Crystal, Symmetry, System, Functional, Remark, Result
low-density non-crystalline InGaZnO4 (mass density 5.53 g/cm³), -, "O atom (bonded to 1 In, 1 Ga and 2 Zn; 3.89 Å from the defect) at interstitial H (charge +1; as a hydroxyl; nearest metals Ga at 2.3 Å, Zn at 2.3 Å, Zn at 2.7 Å, Ga at 2.8 Å and In at 3.0 Å)", LAK on r2SCAN geometries, such values missed their lab check; a learned potential made the glass, ¹⁷O quadrupolar coupling constant C_Q 2.60 MHz
unmodified aluminum (111), -, "ordered monolayer of the carboxylic acid C12H22O2 (R-COOH → RCOO* + ½ H2, R = undec-10-enyl), coverage 4.15 molecules nm⁻², 2 per surface cell", rev-vdW-DF2, this kind of calculation missed its lab check; such changes were mostly too negative; a thicker slab binds a little more weakly, work-function modification Δϕ due to the coating -1.28 eV
"CH3C(O)CC(CH3)O detachment on Co/Si-terminated CoSi2(110) (Co(CH3C(O)CC(CH3)O)(acac) → Co(acac) + CH3C(O)CC(CH3)O, all species adsorbed)", -, acac: acetylacetonate, r2SCAN+rVV10//rev-vdW-DF2, this method puts whole depositions too far uphill; the surface itself rearranges, "surface reaction energy ΔE, each adsorbate in its own cell -1.98 eV"
"HfO2:(Sc,W) in the polar Pca2₁ phase, on 6.25% and 3.12% of cation sites respectively", -, "unstressed, a single quasi-random Hf29Sc2WO64 supercell, uniform P reversal in which polar and spacer layers trade places", r2SCAN+rVV10, not checked against measurements, "energy of the switched state referenced to the as-built state, dopants staying on the same sites 1.3 meV per formula unit; half the switched polarization along c 53.9 μC/cm2"
gas-phase proton-transfer reaction Ti(CH3)Cl3 + N2H4 → Ti(NH2NH)Cl3 + CH4, -, -, PBE0-D3(BJ)//ωB97X-D3(BJ), the same calculation in ωB97M-V missed its lab check on transition metals' reaction enthalpies, enthalpy change from reactants to products at 298 K -156.1 kJ/mol
inward migration of atomic oxygen at the (10-11) surface of ruthenium, -, "θ_O = 15.1 nm⁻² (10 atoms/cell), least-bound adatom, IS: lowest on-surface minimum, FS: lowest subsurface minimum at depth ≤ 2.15 Å, rest of the adlayer still adsorbed", r2SCAN+rVV10 on rescaled rev-vdW-DF2 geometries, not checked against measurements; a lower route may have been missed; the highest saddle may be that of a move along the surface, overall energy barrier without zero-point correction 2.15 eV
the reaction Sc(acac)3(g) + SiH3Cl(g) → ScSi(s) + 9/4 CH3C(O)CHCCH2(g) + 15/4 CO(g) + 19/4 H2(g) + HCl(g), -, acac: acetylacetonate, ωB97M(2) with measured sublimation enthalpies and rev-vdW-DF2's formation energy of the solid, the same calculation in ωB97M-V missed its lab check, ΔH_rxn(298 K) 13.58 eV
ZrCp(NMe2)3 adsorbed on bare Pd(111), -, "coverage 0.95 per nm², intact", r2SCAN+rVV10, -, deformation energy of the surface 0.44 eV; adsorbate distortion energy 1.37 eV; E_int between the deformed adsorbate and surface -5.08 eV; nonlocal correlation contribution to the adsorption energy (dispersion) -1.45 eV
aqueous acid attack by H3O⁺ on cluster-modeled low-k organosilicate (Si(OH)3-CH3) with hydrolytic Si-C bond rupture, -, "1 M etchant, no further explicit water, direct path not via an adduct", LC-ωPBE-D3(BJ)/SMD//B3LYP-D4, this method missed its lab check; the change with temperature is unreliable; a structure keeps a stray imaginary mode; with so few waters the barrier may be far off, "log₁₀(k_TST/s⁻¹) per bond (80 °C, [etchant] = 1 M) -6.2; log₁₀(k_TST/s⁻¹) per bond (160 °C, [etchant] = 1 M) -3.2"
substitutional W on the Ti site in amorphous TiB2, -, arithmetic mean over sites, RPBE on r2SCAN geometries, not checked against measurements; a learned potential made the glass, substitutional defect formation energy (bulk W and bulk Ti reservoirs) 1.19 eV
rock-salt MgO, -, "Mg-site Ti complexed with Mg-site B, most stable configuration of each charge state", DFT-HSE06, the supercell may bias an open shell's anisotropy; not checked against measurements, "thermodynamic transition level ε(+3/+2) relative to the valence band maximum at a hydrostatic volumetric strain of -1.5% 3.017 eV; thermodynamic transition level ε(+3/+2) relative to the valence band maximum at a hydrostatic volumetric strain of +1.5% 3.045 eV; (+3/+2) transition level above the valence band maximum under -2% biaxial (001) in-plane strain, for the lowest-energy orientation 2.976 eV; (+3/+2) transition level above the valence band maximum under +2% biaxial (001) in-plane strain, for the lowest-energy orientation 3.013 eV; (+3/+2) charge transition level above the VBM at -1% strain under uniaxial stress along [110], most favorable defect orientation 3.003 eV; (+3/+2) charge transition level above the VBM at +1% strain under uniaxial stress along [110], most favorable defect orientation 2.981 eV"
β-ZrF4 (100) surface, -, "ligand transfer F* + B(CH3)3 → CH3* + BF(CH3)2, which hands CH3 to a top Zr atom (originally bonded to 6 F), in-plane supercell area: 1.54 nm2", transition-state theory on HSE06-D3(BJ)//r2SCAN+rVV10, r2SCAN+rVV10 missed its lab check on barriers; a lower path may exist; the products lie above the transition state, "log10 of the pseudo-first-order rate constant in s⁻¹ per free site, from the gas at 1 Torr and 150 °C -4.1; log10 of the pseudo-first-order rate constant in s⁻¹ per free site, from the gas at 1 Torr and 250 °C -3.5; log10 of the pseudo-first-order rate constant in s⁻¹ per free site, from the gas at 1 Torr and 350 °C -3.0; log10 k (k in s⁻¹) at 150 °C, starting from the adsorbed state 4.5; log10 k (k in s⁻¹) at 250 °C, starting from the adsorbed state 5.6; log10 k (k in s⁻¹) at 350 °C, starting from the adsorbed state 6.4"
near-interface C interstitial in the nitrided SiO2/4H-SiC(11-20) stack, -, "0.9 Å into the amorphous SiO2 from interface 2, bonded to 1 N at charge +2, bonded to 1 H + 1 O + 2 Si at charge -2, Fermi level at the VBM of 4H-SiC, against graphite", HISS, one site in one model; the defect moves or rebonds away from this site; not checked against measurements, formation energy (q = -1) 7.80 eV
ZB GaAs, -, "As-site O complexed with Ga-site Be, charge -1, spin 1/2, about Cs symmetry, nucleus: As with 4 Ga at 2.44 to 2.46 Å, 2.46 Å from the atom with the most spin, mean of 2 alike", DFT-HSE06, this charge is never the stable one; the isotropic part lacks core polarization; in a test radical the isotropic part was over 25% off the all-electron value, ⁷⁵As A-tensor principal value closest to zero 73.0 MHz; ⁷⁵As A-tensor principal value (second largest in magnitude) 77.7 MHz; largest-magnitude principal value of the ⁷⁵As hyperfine tensor 118 MHz
"gaseous OsC10H17, the monomer of Os2(C5Me5)2H4", -, "from the crystal with space group P2/c, 2 formula units per primitive cell", rev-vdW-DF2, -, permanent dipole moment 3.91 D; lowest harmonic frequency 47 1/cm
the second transition state in the aqueous cleavage of the Si-N bond of Si(NH2)F2-NHSiH3 (a cluster model of silicon nitride) by HO2⁻ (keeping its O-O bond), -, "3 further explicit waters, etchant at 1 mol/L, associative path; at this point: H transfer", ωB97M-V/SMD//B3LYP-D4, -, WBI of the Si–N bond to the leaving group 0.74; q_IAO(central Si) 1.87 e; IAO charge q(N) of the leaving atom -1.18 e
Ga2O3 with an amorphous structure, -, "O atom (bonded to 3 Ga; 2.45 Å from the defect) (the higher in coupling of 2 such) at an O vacancy holding one H (charge -1; as H on metal; the missing O was bonded to 3 Ga; nearest metals Ga at 1.7 Å, Ga at 1.9 Å, Ga at 2.1 Å, Ga at 3.1 Å and Ga at 3.3 Å)", HSE06 on r2SCAN geometries, such values missed their lab check; a learned potential made the glass; metals trap two of the electrons; includes a lasting rearrangement of the glass, ¹⁷O quadrupolar coupling constant C_Q 5.71 MHz
cobalt at the coincidence-lattice interface between Cu(111) and the Al-terminated (0001) face of wurtzite-structure AlN, -, "0.72 nm² of interface per solute atom, surface cell ratio 13:9, relative rotation 13.9°, residual AlN strain -2.2% / -2.2%", DFT-PBEsol, "not checked against measurements; an idealized interface, with no sites tried inside the AlN", "segregation energy at the most stable site, relative to a substitutional site in bulk Cu (negative = favorable segregation) -0.08 eV"
HfO2, Pca21, "Si on Hf's site next to Zr on Hf's site, charge -1, spin 1/2, about C1 symmetry, nucleus: O with 1 Zr at 2.08 Å and 2 Hf at 2.08 to 2.19 Å, 2.56 Å from the atom with the most spin", DFT-HSE06, the electron may be partly the host's own, N_p↑ − N_p↓ in the atom's PAW sphere 0.014 electrons
(2×1)-reconstructed Si(001) with all other surface sites left bare, -, "band of the bend of SiH bonded to two Si and Sn (the lower in wavenumber of 2 such; one mode per cell) at the reacting site before the step H* + H* → H2(g) (at the two atoms of one dimer (Si-H and Sn-H)), slab model with a cell area of 2.4 nm²", DFT-PBEsol, -, harmonic frequency ω 540 1/cm
intermediate complex in the ligand exchange ScCl3 + In(CH3)3 → Sc(CH3)Cl2 + In(CH3)2Cl in the gas phase, -, "total spin 0, having both the existing and the new bonds", ωB97X-D3(BJ), -, Sc-Cl bond length (bond that breaks during the reaction) 2.38 Å; Mayer bond order of the Sc–Cl bond broken in the reaction 0.79; In-C bond length (bond that breaks during the reaction) 2.33 Å; Mayer bond order of the In–C bond broken in the reaction 0.42; Sc-C bond distance (bond that forms during the reaction) 2.26 Å; Mayer bond order of the new Sc–C bond made by the reaction 0.69
the aqueous reaction Si(OH)3(OBF(OH)) + H2O2 → BF(OH)(OOH) + Si(OH)4, -, "undissociated molecules at 1 mol/L in pure water, no explicit solvent", ωB97M-V/C-PCM//B3LYP-D4, checked against only a few measurements, free-energy change ΔG from reactants to products at 25 °C 12.0 kJ/mol
polar orthorhombic (Pca21) HfO2 with La on 6.25% of the cation sites and compensating vacancies on 1.56% of the O sites, -, "(001) film, biaxial strain ε = 0%, one Hf30La2O63 quasirandom cell, lowest-lying unconstrained +P to −P path found, 32 f.u.", DFT (LDA), not checked against measurements, energy barrier for polarization reversal 38.7 meV per formula unit
P substituting for Al at the IrAl(110)/Ta-terminated WC-type TaN(0001) coincidence interface, -, "1.14 nm² of interface per solute atom, surface cell ratio 9:16, relative rotation 5.9°, residual TaN strain -0.4% / -4.2%", DFT-r2SCAN, "this method missed its lab check; an idealized interface, with no sites tried inside the TaN; the host has moments that may be an artifact; the conductor would break within itself first", "solute-induced change in the work of separation per solute atom in the Rice-Wang model, solute on the TaN side after fracture (negative = embrittling) -0.38 eV; segregation-induced change in W_sep per unit area (solute staying on the TaN fracture surface) -0.05 J/m^2"
beta-Si3N4, -, "Si-site Nb, charge -1, spin 1, about Cs symmetry, nucleus: Nb with 5 N at 1.96 to 2.60 Å, part of the defect and with the most spin", DFT-HSE06, -, atomic spin population (Voronoi partitioning) 1.380 electrons; net s-electron spin within the atom's projector augmented-wave sphere 0.011 electrons; N_p↑ − N_p↓ in the atom's PAW sphere 0.011 electrons; integrated d spin density inside the atomic PAW sphere 1.286 electrons
clean (100) surface of TiN, -, "O atom (in C11H10Co2O5; bonded to C, and to Ti of the surface; O-C 1.19 Å, O-surface Ti 2.28 Å; one of 3 alike) of the adsorbed product of the step CCTBA → CO* + C11H10Co2O5* (CCTBA dissociates at its Co-C bond), coverage 0.86 × 10¹⁴ cm⁻²", PBEsol ΔSCF on r2SCAN+rVV10 geometries, "its lab check passed, but had no case like this; the product may have lower forms", "E_B(O 1s) (E_F = 0, calibrated to one experimental line) 532.95 eV"
an extra Na atom in amorphous Ta39Al14N47, -, "relaxed from the largest voids, mean over sites", RPBE on r2SCAN geometries, the same calculation in r2SCAN missed its lab check; a learned potential made the glass; other atoms move most in some hops; single hops understate the barrier to diffusion, energy barrier of the most facile single hop 1.51 eV; solution energy at the easiest hop's saddle against bulk Na 2.75 eV
tetragonal PbTiO3, -, "Ti-site Re, best-case growth conditions for incorporation, μ_Re = 0 eV and μ_Ti = -5.29 eV with the elemental standard states as zero", r2SCAN with HSE06 band edges, not checked against measurements, charge-state +3 formation energy (E_F at the VB maximum) -3.86 eV; charge-state +2 formation energy (E_F at the VB maximum) -2.63 eV; charge-state +1 formation energy (E_F at the VB maximum) -1.05 eV; charge-state 0 formation energy (E_F at the VB maximum) 0.77 eV; defect formation energy E^f for a mid-gap Fermi level 0.42 eV
one nitrogen atom introduced into the amorphous Ta75Si25 structure, -, "without quantum tunnelling, averaged across cells", PBEsol + harmonic transition-state theory on rescaled r2SCAN geometries and vibrations, "not checked against measurements; the glass itself settled at a site, which makes this unsure; a most stable site has a host atom moved to another place, and a lower one may have been missed; for H in metallic glasses such barriers are mostly above the measured ones; a learned potential made the glass; may be off by several orders of magnitude", log10 of the diffusion coefficient in m²/s at 25 °C -49.8; log10 of the diffusion coefficient in m²/s at 100 °C -41.1; log10 of the diffusion coefficient in m²/s at 400 °C -25.6
free-standing wurtzite (P6_3mc) AlN(11-20) slab with 10 cation layers, -, after adsorption of 4 H2O per 27 Å² on each of the two surfaces, r2SCAN+rVV10, not checked against measurements, "deviation of the cation interplanar spacing d_1,2 from its bulk value (planes indexed from the surface, averaged over the two film surfaces) 46.7 %; deviation of the cation interplanar spacing d_2,3 from its bulk value (planes indexed from the surface, averaged over the two film surfaces) 0.8 %; deviation of the cation interplanar spacing d_3,4 from its bulk value (planes indexed from the surface, averaged over the two film surfaces) -0.3 %; deviation of the cation interplanar spacing d_4,5 from its bulk value (planes indexed from the surface, averaged over the two film surfaces) 0.1 %; deviation of the cation interplanar spacing d_5,6 from its bulk value (planes indexed from the surface, averaged over the two film surfaces) 0.0 %"
"a free-standing (100) film of 6 cation layers cut from cubic (fluorite, Fm-3m) CeO2", -, with 1 HF taken up on each face per 29 Å² cell, HSE06 on r2SCAN+rVV10 geometries, not checked against measurements; sensitive to the arrangement of H, "magnitude of the vacuum-level step across the film 0.00 eV; ionisation energy minus that of the adsorbate-free film (taken from the bulk valence band edge, mean of both sides) 0.03 eV"
unterminated 4H-SiC(11-20) surface, -, "C atom (in C5H7O2; bonded to 3 H and C; one of 2 alike) of reacted acetylacetone (enol) (split into C5H7O2 (on C and Si) and H (on C)), coverage 0.93 × 10¹⁴ cm⁻²", r2SCAN+rVV10, other products may be lower, interatomic distance between bonded C and H atoms 1.09 Å; length of the C–C bond 1.51 Å; vertical offset Δz from the highest non-H atom of the pre-adsorption surface 3.2 Å